DFT results

aqueous-phase [Ni(NH3)4(H2O)2]2+, octahedral, triplet
functional: B3LYP-D4/C-PCM with 12 explicit outer waters
mean Ni–N(ammine) distance: 2.118 angstrom
average Ni–O distance to the coordinated water molecules: 2.194 angstrom
number of H-bonds donated by the solute to the outer waters: 7
number of H-bonds accepted by the solute from the outer waters: 2